At the PBEsol+DMFT level, hexagonal Sc6MoAs2 [P-62m, #189] shows a largest screened d-shell local moment in the paramagnetic phase of 0.044 Bohr magnetons, a largest equal-time local magnetic moment of any d shell of 1.770 Bohr magnetons and a m*/m_band of 1.004. At the PBEsol+DMFT level, tetragonal TiPd2Zn3 [P4mm, #99] shows a largest screened d-shell local moment in the paramagnetic phase of 0.481 Bohr magnetons and a largest equal-time local magnetic moment of any d shell of 1.757 Bohr magnetons. According to PBEsol+DMFT, cubic Tl2CdMnF6 [Fm-3m, #225] has a largest screened d-shell local moment in the paramagnetic phase of 4.900 Bohr magnetons and a largest equal-time local magnetic moment of any d shell of 4.910 Bohr magnetons. According to PBEsol+DMFT, neutral O at an interstitial site (O(i)) in L12 CrPd3 (supercell size: 32 atoms) has a largest screened d-shell local moment in the paramagnetic phase of 4.386 Bohr magnetons and a largest equal-time local magnetic moment of any d shell of 4.468 Bohr magnetons. According to PBEsol+DMFT, hexagonal ScMn6GaGe5 [P-6m2, #187] has a largest screened d-shell local moment in the paramagnetic phase of 1.866 Bohr magnetons and a largest equal-time local magnetic moment of any d shell of 2.600 Bohr magnetons. According to PBEsol+DMFT, tetragonal HfMn4As2 [P42/mnm, #136] has a largest screened d-shell local moment in the paramagnetic phase of 0.718 Bohr magnetons, a largest equal-time local magnetic moment of any d shell of 2.115 Bohr magnetons and a m*/m_band of 1.849. At the PBEsol+DMFT level, tetragonal Ti5S4 [I4/m, #87] shows a largest screened d-shell local moment in the paramagnetic phase of 0.207 Bohr magnetons, a largest equal-time local magnetic moment of any d shell of 1.623 Bohr magnetons and a m*/m_band of 1.245. According to PBEsol+DMFT, a neutral vanadium antisite on the Hf site in trigonal Hf2TiV2Se10 [P-3m1, #164] (supercell size: 45 atoms) has a largest screened d-shell local moment in the paramagnetic phase of 1.588 Bohr magnetons and a largest equal-time local magnetic moment of any d shell of 2.222 Bohr magnetons. At the PBEsol+DMFT level, L10 CoPt shows a largest screened d-shell local moment in the paramagnetic phase of 1.404 Bohr magnetons and a largest equal-time local magnetic moment of any d shell of 1.847 Bohr magnetons. At the PBEsol+DMFT level, Lu-site Ta (Ta(Lu)) in zircon-type lutetium orthovanadate (1 of 6 replaced) shows a largest screened d-shell local moment in the paramagnetic phase of 0.963 Bohr magnetons and a largest equal-time local magnetic moment of any d shell of 1.608 Bohr magnetons. At the PBEsol+DMFT level, TaVCrCo [I4/mmm] shows a largest screened d-shell local moment in the paramagnetic phase of 0.467 Bohr magnetons, a largest equal-time local magnetic moment of any d shell of 1.897 Bohr magnetons and a m*/m_band of 1.498. According to PBEsol+DMFT, N substituting for O (5-fold site) in Rb3FeO3 [C2/m] (1 in 12) has a largest screened d-shell local moment in the paramagnetic phase of 4.644 Bohr magnetons and a largest equal-time local magnetic moment of any d shell of 4.678 Bohr magnetons. At the PBEsol+DMFT level, a neutral Fe antisite on the Hf site (Fe(Hf)) in cubic HfFeCo4 [F-43m, #216] (supercell size: 24 atoms) shows a largest screened d-shell local moment in the paramagnetic phase of 2.627 Bohr magnetons and a largest equal-time local magnetic moment of any d shell of 2.819 Bohr magnetons. According to PBEsol+DMFT, V4AgTe8 [I-4m2] has a largest screened d-shell local moment in the paramagnetic phase of 1.630 Bohr magnetons and a largest equal-time local magnetic moment of any d shell of 2.387 Bohr magnetons. At the PBEsol+DMFT level, orthorhombic lithium manganese(III) oxide (LiMnO2) [Fddd, #70] shows a largest screened d-shell local moment in the paramagnetic phase of 3.871 Bohr magnetons and a largest equal-time local magnetic moment of any d shell of 3.951 Bohr magnetons. At the PBEsol+DMFT level, rhombohedral SrCoGe2 [R-3m, #166] shows a largest screened d-shell local moment in the paramagnetic phase of 0.340 Bohr magnetons and a largest equal-time local magnetic moment of any d shell of 1.385 Bohr magnetons.